Calculated properties

Task: estimate the RPBE result for CuSn4 (Ccce) (-1% biaxial strain in the (001) plane).
Answer: calculated Eg 0.00 eV

Task: estimate the DFT (PBE) result for Hf3Pd2Si3 (Cmcm).
Answer: crystallographic density Dx 10.39 g/cm3, average nearest-neighbor distance 2.527 Å, unit-cell edge length a 3.914 Å, length of lattice vector b 10.40 Å, c lattice constant 13.07 Å and average Pd-site bond length (4 nearest neighbors) 2.455 Å

Task: estimate the rVV10 result for In2ClI (Amm2) (+3.6% biaxial strain in the (001) plane).
Answer: electron effective mass 0.29 m₀

Task: estimate the DFT (PBEsol) result for CdMg3Sn2O8 (Imm2) (+0.75% shear strain between [010] and [100]).
Answer: average nearest-neighbor distance 2.057 Å, shortest O nearest-neighbour distance 2.032 Å and largest O–ligand distance in the first coordination shell 2.178 Å

Task: estimate the SevenNet-0+D3(BJ) (machine-learned potential) result for ordered SnS₀.₅Se₁.₅ (C2/m) (remark: without LO-TO splitting).
Answer: maximum zone-center phonon frequency (no LO-TO splitting) 259 cm-1

Q: What does PBE+U give for Sb₄CoNi₃O₁₂ (P-1)?
A: The E_form is -1.56 eV atom⁻¹.

Task: estimate the DFT (PBEsol) result for In₅ScN₆ (P31m) (lattice parameters set to In₅AlN₆ values).
Answer: electron effective mass 0.14 m₀

Q: What does revPBE give for LiBiO3 (R-3c)?
A: The shear modulus (VRH average) is 49.55 GPa, the Hill Young's modulus EH is 124.7 GPa, the elastic stiffness constant C11 is 158.3 GPa, the elastic stiffness constant C12 is 58.30 GPa and the elastic stiffness constant C13 is 55.84 GPa.